Simulation summary

Calculations on CH3|Si3|CH3 at −2% strain with 5×10¹² holes per cm² with VASP (PBE, rigid bands) yield a Stark-induced change in the band gap of -16 meV, a gate bias voltage of 0.576 V and a CET of 1.80 nm.